compound & space group & case & theory & average volume per atom [Å^3/atom] \\
\hline
ZrYN & No. 11 & non-spin-polarized & rev-vdW-DF2 & 18.2 \\